Calculations on F2In3O3 (space group C2/m) (gap: G0W0, wavelength: 589, thickness: 500) with G₀W₀@r2SCAN yield a theoretical G0W0 band gap used for the scissor correction of the spectrum of 3.92 eV and a theoretical electronic energy gap E_g in the G0W0 approximation of 3.92 eV. With r2SCAN, with independent particles, we obtain for Zr6Re2Os intermetallic (space group Cmcm) (gap: HSE06, wavelength: 365, period: 100, width: 30, height: 170) a 365 nm refractive index (RI) of the film of 3.28 and a film extinction coefficient at 365 nm of 3.34. Calculations on the Ba4Ga2LuO10Y (10-1) surface (space group P-1) with DFT (r2SCAN) yield a surface energy per unit area of 1.2 J/m². Calculations on Cs2RbBiTe3 (cesium rubidium bismuth telluride) (space group Pnma) with r2SCAN+rVV10 yield a net magnetization of 0.0 μB per atom. Calculations on TiSnO4 (titanium tin oxide) (space group I41md) with DFT (r2SCAN) yield a theoretical bandgap energy of 2.2 eV. With r2SCAN+rVV10, we obtain for the (11-4) surface of ZnCo2Se4 (zinc cobalt selenide) (space group C2/m) (NSP calculation) a surface energy per unit area of 0.6 J/m². With DFT (r2SCAN), we obtain for Li5B4 (lithium boride) (space group P-3m1) an average volume per atom of 13 Å³/atom. With DFT (r2SCAN), we obtain for Sc12Ti5N18 (scandium titanium nitride) (space group P-1) a ρλ product of 30.7 10⁻¹⁶ Ω m², a best-axis ρλ product of 27.1 10⁻¹⁶ Ω m², a resistivity × electron MFP, worst axis of 37.5 10⁻¹⁶ Ω m² and a transport spin polarisation P_t (negative for minority spin) of 0.00 %. With DFT (r2SCAN), we obtain for YPdGa6 (space group P4/mmm) an average volume per atom of 18 Å³/atom. With hybrid DFT (HSE06), we obtain for La3NO5Th (space group P-3m1) a net magnetization of 0.0 μB per atom. Calculations on CaLaCoN2 (space group Pnma) with DFT (r2SCAN) yield a theoretical bandgap energy of 0.1 eV. With r2SCANh, we obtain for ScInMoO6 (scandium indium molybdenum oxide) (space group Pbcn) a theoretical smallest direct gap of 3.14 eV, a ρ of 5.56 g cm⁻³ and a signed distance to the hull of all other phases (positive above) of 52 meV/atom. Calculations on Cl6GaSb (space group P21/c) with DFT (r2SCAN) yield a principal component of the electric field gradient at the gallium nucleus of -5.19 10²¹ V/m², an EFG asymmetry parameter η at Ga of 0.42, a ⁶⁹Ga NQR frequency of 11.04 MHz and a C_Q(⁶⁹Ga) of 21.46 MHz. Calculations on HgBe2Te3 (mercury beryllium telluride) (space group Imm2) with DFT (r2SCAN) yield a net magnetization of 0.0 μB per atom. With hybrid DFT (HSE06), we obtain for CuGe2O5 (space group Pnma) an E_form of -1.4 eV per atom. With the Boltzmann equation for a metal (r2SCAN, scaled by Ziman's formula, with PBEsol's spin-orbit correction), we obtain for Mg4PdPtAg2 intermetallic (space group P4/mmm) (spin-orbit: if heavy) a ρ_ph(77 K) from Ziman's formula (r2SCAN, with any SOC correction) of 1.14 μΩ cm. With DFT (r2SCAN), we obtain for Zn2ZrTiN4 (zinc zirconium titanium nitride) (space group Pmc21) a theoretical smallest direct gap of 2.88 eV. With DFT (r2SCAN), we obtain for ScAlO3 (scandium aluminum oxide) (space group P63mc) a net magnetization of 0.0 μB per atom. Calculations on CuFe4Au3O8 (copper iron gold oxide) (space group R-3m) (temperature: 300, grain: 50) with Boltzmann equation in PET-OMat, on a structure that the potential relaxed and DFT didn't yield an isotropic average of the lattice thermal conductivity κ_l at room temperature from MLP-based BTE calculations of 13.95 W m⁻¹ K⁻¹, a largest principal value of the lattice thermal conductivity tensor at room temperature (machine learning interatomic potential, phonon BTE) of 22.72 W m⁻¹ K⁻¹, a Boltzmann-transport lattice thermal conductivity κ_l along the poorest-conducting direction at room temperature from a machine-learned force field of 9.56 W m⁻¹ K⁻¹, a ratio of κ_L along the most conductive direction to that along the least conductive at room temperature (Boltzmann transport, ML interatomic potential) of 2.38, an isotopically pure mean κ_L at room temperature (MLIP, BTE) of 14.02 W m⁻¹ K⁻¹ and a mean relative phonon linewidth at room temperature (BTE, machine-learning potential) of 1.87 %. With DFT (r2SCAN), we obtain for LiAg2Sb (lithium silver antimonide) (space group I4/mmm) a B_0 of 64 GPa. With DFT (r2SCAN), we obtain for LaAg8Al4 intermetallic (space group I4/mmm) a ρ of 7.84 g cm⁻³, a signed distance to the hull of all other phases (positive above) of -3 meV/atom, a cohesion energy of 3.39 eV per atom and a density of states at the Fermi level of 0.35 per eV per atom. With hybrid DFT (HSE06), we obtain for Al2Ga3KP6Sn (space group R3m) a theoretical bandgap energy of 0.7 eV. Calculations on the monoclinic O3W (010) surface (space group P21/c) with DFT (r2SCAN) yield a surface energy per unit area of 0.6 J/m². Calculations on CsZnInAs2 (cesium zinc indium arsenide) (space group P21/c) with HSE06+D3 yield a net magnetization of 0.0 μB per atom. Calculations on the (310) surface of Mg4HgCd2ZnSb16 (space group I222) with r2SCAN+rVV10 yield a surface energy per unit area of 0.6 J/m². With DFT (r2SCAN), we obtain for KCuO2 (space group Pmmm) a shear modulus μ of 32 GPa and a modulus of elasticity in tension of 82 GPa. With r2SCAN+U, we obtain for Sr3WO6 (space group P21/c) (temperature: 300) a lattice thermal conductivity along the most conductive direction at room temperature (BTE, r2SCAN+U) of 1.96 W m⁻¹ K⁻¹, a r2SCAN+U BTE mean phonon thermal conductivity at room temperature neglecting phonon-isotope scattering of 1.81 W m⁻¹ K⁻¹, a four-phonon scattering fraction for heat-carrying modes at room temperature from the Boltzmann transport equation with r2SCAN+U of 18.9 %, a phonon mean free path at 50% cumulative lattice thermal conductivity at room temperature (BTE, r2SCAN+U) of 14.0 nm, a lattice thermal conductivity along the a axis at room temperature from the Boltzmann transport equation with r2SCAN+U of 1.73 W m⁻¹ K⁻¹ and a lattice thermal conductivity along the b axis at room temperature (BTE, r2SCAN+U) of 1.75 W m⁻¹ K⁻¹. Calculations on Ca2FePdH6 (calcium iron palladium hydride) (space group Fm-3m) with DFT (r2SCAN) yield a ρ of 4.44 g cm⁻³, a signed distance to the hull of all other phases (positive above) of 79 meV/atom and a cohesion energy of 3.18 eV per atom. With Boltzmann equation in PET-MAD, on a structure that the potential relaxed and DFT didn't, we obtain for K6Cd3V4S16 (space group I-43d) (temperature: 300) a wave-like tunneling fraction of κ_L at room temperature from the Boltzmann transport equation with a machine learning potential of 42.72 %, a relative contribution of four-phonon processes to the scattering of heat-carrying modes at room temperature, from the Boltzmann transport equation with a machine-learned potential of 11.1 %, a Λ at κ_cum/κ_L = 0.5 (MLP-based phonon BTE, 300 K) of 22.0 nm, a lattice thermal conductivity κ_a at room temperature (Boltzmann transport, ML potential) of 0.51 W m⁻¹ K⁻¹, a lattice contribution to the thermal conductivity along b at room temperature (Boltzmann transport, ML interatomic potential) of 0.51 W m⁻¹ K⁻¹ and a c-axis phonon thermal conductivity κ_ph at room temperature (Boltzmann transport equation, MLFF) of 0.51 W m⁻¹ K⁻¹. With r2SCAN+rVV10, we obtain for Sc2BeSi3 (scandium beryllium silicide) (space group P6/mmm) a ρ of 3.25 g cm⁻³, a signed distance to the hull of all other phases (positive above) of 39 meV/atom, a cohesion energy of 5.06 eV per atom and a density of states at the Fermi level of 0.17 per eV per atom. With r2SCAN+DMFT at 600 K with no U on the anions, paramagnetic, at long wavelengths, we obtain for inverse trirutile O6V2W (double counting: following, bands: r2scan, kelvin: 600, wavelength: 633) a DMFT refractive index n in the long-wavelength limit of 3.43. Calculations on spinel In2MnO4 with DFT (r2SCAN) yield a B_0 of 150 GPa.